Simulation summary

crystal, space group, system, theory, remark, energy of substitution [eV]
monoclinic LuScSi2O7, "C2, #5", "N on the O site (N_{O}) (site 1 of 4), substituted fraction x = 1/21", MACE-MPA-0 (machine-learned potential), -, 4.90
triclinic Zr2Sn2S3Se5, "P1, #1", "As on the Se site (As_{Se}) (site 4 of 5), substituted fraction x = 1/10", vdW-DF, doubtful: it includes the strain energy of another functional's geometry, 1.53
trigonal Ge3Si3C2, "P3m1, #156", "Al on the Ge site (Al_{Ge}) (next to 1 Ge and 3 Si), substituted fraction x = 1/12", DFT (r2SCAN), -, 0.50
η2-AlCu, -, "Zn on the Cu site (Zn_{Cu}) (site 3 of 3), substituted fraction x = 1/15", DFT (PBE), doubtful: it includes the strain energy of another functional's geometry, 0.65
hexagonal H4PF, "P63mc, #186", "S on the F site (S_{F}), substituted fraction x = 1/6", DFT (PBEsol), -, 4.83
MgZnO2, Pmmm, "Cu substituting for Mg (site 1 of 2), 1 in 12", DFT (PBEsol), -, 4.95
rhombohedral ScSbSe2Te, "R3m, #160", "I on the Se site (I_{Se}) (6-fold site), substituted fraction x = 1/14", DFT (LDA), doubtful: it includes the strain energy of another functional's geometry, 0.58
trigonal CoCuAl3, "P3m1, #156", "Pt on the Cu site (Pt_{Cu}), substituted fraction x = 1/6", DFT (PBEsol), -, -1.57
monoclinic MgCdCl4, "C2/m, #12", "Li on the Cd site (Li_{Cd}), substituted fraction x = 1/6", PBE+D3, doubtful: it includes the strain energy of another functional's geometry, 0.27
GeSi7, Pm, "P substituting for Si (site 1 of 7), 1 in 28", DFT (PBEsol), -, 0.24
orthorhombic Ag4SSe, "Amm2, #38", "Bi on the S site (Bi_{S}), substituted fraction x = 1/4", DFT (PBE), -, 1.25
triclinic Ga3AlAs2P2, "P1, #1", "Pb on the Ga site (Pb_{Ga}) (site 3 of 3), substituted fraction x = 1/12", r2SCAN+rVV10, doubtful: it includes the strain energy of another functional's geometry, 2.27
orthorhombic CsAl3, "F222, #22", "Cd on the Al site (Cd_{Al}) (4-fold site), substituted fraction x = 1/18", DFT (r2SCAN), -, 0.10
fluorite-type SrCl2, Fm-3m, "Br substituting for Cl, 1 in 16", r2SCAN+D3(BJ), doubtful: it includes the strain energy of another functional's geometry, 0.53
SrPd5, P6/mmm, "Ba substituting for Sr, 1 in 6", DFT (PBEsol), -, 0.20
rock-salt MgO, -, "P on the O site (P_{O}), substituted fraction x = 1/16", DFT (PBEsol), -, 9.64